First-principles data

With HSE06, we obtain for Ra2ZrSnO6 (space group Fm-3m) a computed direct band gap of 5.514 eV.
Calculations on ordered Cs0.5Rb0.5Br (space group P4/mmm) (on the lattice of CsRbCl2) with HSE06 yield a computed direct band gap of 6.072 eV.
Calculations on Na2SrI4 (space group C2/m) with HSE06 yield a computed direct band gap of 4.658 eV.
Calculations on GaAl2P3 (space group I-4m2) (+1.2% uniaxial strain along [001]) with SOGGA11-X (remark: doubtful: the pseudopotential, basis or grid may have caused an error) yield a computed direct band gap of 4.473 eV.
Calculations on Cs2MgH4 (space group I4/mmm) with GW (G0W0 from r2SCAN) yield a computed direct band gap of 5.446 eV.
Calculations on Cs2Ti2O5 (space group C2/m) with DD-r2SCANH yield a computed direct band gap of 6.533 eV.
Calculations on BeZnSn2N4 (space group I-4) with rSCAN yield a computed direct band gap of 0.968 eV.
With optB86b-vdW, we obtain for Pb2MgSnTe4 (space group R3m) (-1% biaxial strain in the (11-20) plane) a computed direct band gap of 0.548 eV.
Calculations on MgZn2In2Se6 (space group P1) with PBEsol+D3(BJ) yield a computed direct band gap of 0.892 eV.
Calculations on MgAu2F8 (space group C2/m) with LDA yield a computed direct band gap of 1.538 eV.
Calculations on SbP3O4F4 (space group P1) (on the lattice of SbAs3O4F4) with LDA yield a computed direct band gap of 3.132 eV.
With vdW-DF3-opt1, we obtain for Mg2CaI6 (space group C2/m) a computed direct band gap of 3.467 eV.